First-principles data

Ga<sub>3</sub>Co<sub>2</sub> (P-3m1, no. 164), +2% strain along [0001], no Poisson relaxation / GGA-PBEsol / calculated energy gap: 0.00 eV
NiPt<sub>3</sub>Fe<sub>4</sub> (Pmmm, no. 47) / GAM / calculated energy gap: 0.00 eV
In3B3N4As2 (Amm2), on the lattice of Ga3B3N4As2 / HSE06+D3(BJ) / calculated energy gap: 0.00 eV
TiZrThO<sub>6</sub> (Cm, no. 8), -1.6% axial strain in the [100] direction / GGA-PBEsol / calculated energy gap: 3.29 eV
CuAgAs2N4 (I-4) / HSE06 hybrid DFT / calculated energy gap: 1.41 eV
TiMo4Al (C2/m), +1.5% uniaxial strain along [001], other dimensions held / r2SCAN meta-GGA / calculated energy gap: 0.00 eV
CdAgSbSe<sub>2</sub> (P2<sub>1</sub>/m, no. 11) / WC (remark: doubtful: the gap is so narrow that the bands may be crossed or inverted) / calculated energy gap: 0.04 eV
CdCaAs (C2/m, no. 12) / HISS / calculated energy gap: 1.32 eV